At the HSE06 level, LiGa2Al3O8 (space group P4332) shows a calculated least direct gap of 5.95 eV and a calculated band gap with spin-orbit coupling of 5.91 eV.
According to RPBE, SrSmTl₂(111) (space group P4/mmm) has an adsorption energy of whole N2 in RPBE of -0.25 eV.
According to r2SCAN, the (101) surface of VTcSi4 (space group P21/m) has a surface energy of 2.21 J/m2.
At the r2SCAN level, the (510) surface of CuMg4O5 (space group Pnnm) shows a surface energy of 0.98 J/m2.
At the r²SCAN+U level, V3O7 (space group I212121) shows an energy of formation of -2.31 eV/atom. In the lab, V3O7 (C2/c) shows a formation enthalpy of -2327.9 kJ/mol (298 K).
According to r2SCAN, La₂PbBi(010) (space group Cmcm) (remark: on the La side of (010), next to La) has an energy of NH3's fragments side by side in r2SCAN of -1.46 eV.
According to r²SCAN+U, Ba₆Cm₂Mo₃O₁₈ (space group R3̄) has a volume of 15.5 Å³/atom.
According to HSE06, Li₂HgGeTe₄ (space group I4̄2m) has a calculated least direct gap of 1.25 eV.
According to a search for surface states (r²SCAN+rVV10), AgCuMgSiTe3Se (space group Pc) has a calculated reach of empty surface states into the gap of 0.07 eV, a calculated reach of filled surface states into the gap of 0.00 eV and a calculated part of the gap that surface states fill of 0.07 eV.
According to r²SCAN+rVV10, SrAgCuSiSe₄(001) (space group I4̄) (remark: may be polar) has a surface energy of 0.69 J/m2.
According to r2SCAN, CoOs4Ir4Au (space group P-3m1) has an energy above competing phases of 57 meV/atom and a states at Fermi level of 0.74 per eV per atom.
At the HSE06 level, ordered Ba₀.₅Sr₀.₅Ge₀.₅Si₁.₅ (space group Pnma) shows a calculated least direct gap of 1.33 eV and a calculated band gap with spin-orbit coupling of 1.20 eV.
According to HSE06, Sc₂AlSiSe₄ (space group P3̄m1) has a calculated band gap of 1.52 eV.
At the HSE06 level, Sr₃P₂O (space group R3̄c) shows a calculated least direct gap of 2.15 eV.
At the r²SCAN+rVV10 level, CsZr₄N₅(110) (space group Cmmm) shows a surface energy of 1.16 J/m2.
According to r2SCAN, Pt4Si7 (space group Pnma) has an energy of formation of -0.44 eV/atom.